{"compound": "Lu1 O4 W1", "space_group": "P2/c", "method": "r2SCAN+U+rVV10", "max. atomic moment [Bohr magnetons]": 0.39, "volume magnetization μ0M [T]": 0.00, "E(lowest non-FM order) − E(FM) [meV per magnetic atom]": -2}